Simulation summary

Q: What does r2SCAN+rVV10 give for Ni/Cu(100) (single adatom, 1.5% biaxial compression)?
A: The nearest Cu neighbor distance at the minimum-energy binding site is 2.36 Å, the elevation above the unadsorbed surface's outermost atom at the energetically lowest site is 1.58 Å, the Bader charge in the ground-state adsorption site is 0.02 e and the absolute value of the Hirshfeld-projected spin moment on the adatom, most stable site is 0.96 Bohr magnetons.